Calculated properties

formula	system	functional	remark	result
amorphous TiO2	interstitial Pt, mean over sites	HSE	this method missed its lab check; a learned potential made the glass	vertical CTL (+3 → +2) vs. VBM 2.75 eV; vertical defect level below Ec, charge state +3 to +2 1.49 eV; vertical CTL (+2 → +3) vs. VBM 0.28 eV; vertical defect level below Ec, charge state +2 to +3 3.96 eV; vertical CTL (+1 → +2) vs. VBM 1.65 eV; vertical defect level below Ec, charge state +1 to +2 2.59 eV
glassy Al₅₀N₅₀	Ru_Al, site-averaged	HSE	this method missed its lab check in oxides; a learned potential made the glass	vertical CTL (0 → +1) vs. VBM 0.72 eV; vertical defect level below Ec, charge state 0 to +1 2.80 eV; vertical CTL (0 → -1) vs. VBM 3.31 eV; vertical defect level below Ec, charge state 0 to -1 0.21 eV; vertical CTL (-1 → 0) vs. VBM 1.30 eV; vertical defect level below Ec, charge state -1 to 0 2.22 eV